Calculated properties

When V$_{5}$Te$_{4}$ (I4/m, #87) (pressure: 1.5 GPa) is calculated with r2SCAN (remark: doubtful), the DOS near E$_{F}$ (about ±0.2 eV) is 0.266 states/eV per atom, the degree of spin polarisation around E$_{F}$ is 17.16 % and the maximum site-projected spin moment is 2.381 Bohr magnetons.
We ran rSCAN on HfTiN$_{2}$H$_{2}$ (P4mm, #99) and found that its DOS near E$_{F}$ (about ±0.2 eV) is 0.070 states/eV per atom.
When LaCoAlGa (Cmc2$_{1}$, #36) (fixed YCoAlGa cell) is calculated with AM05+U+SOC, the DOS near E$_{F}$ (about ±0.2 eV) is 0.529 states/eV per atom.
We ran HSE06 on ZrHf$_{2}$N (P4/nmm, #129) and found that its DOS near E$_{F}$ (about ±0.2 eV) is 0.399 states/eV per atom, its shear modulus (VRH average) is 96.90 GPa, its Young's modulus E in the Hill approximation is 239.8 GPa, its elastic stiffness constant C$_{11}$ is 301.2 GPa, its elastic stiffness constant C$_{12}$ is 72.88 GPa and its elastic stiffness constant C$_{13}$ is 106.7 GPa.
We ran PBEsol on Ir$_{2}$CuZn$_{5}$ (I4/mmm, #139) and found that its DOS near E$_{F}$ (about ±0.2 eV) is 0.386 states/eV per atom.
When Sn$_{4}$SiGe$_{3}$ (R3m, #160) is calculated with optB88-vdW, the DOS near E$_{F}$ (about ±0.2 eV) is 0.106 states/eV per atom.
We ran OFR2 on PtAg$_{6}$ (R$\bar{3}$m, #166) (pressure: 10 GPa) and found that its DOS near E$_{F}$ (about ±0.2 eV) is 0.262 states/eV per atom.
We ran PBEsol on YSi2 (Cmcm) and found that its DOS near E$_{F}$ (about ±0.2 eV) is 0.452 states/eV per atom.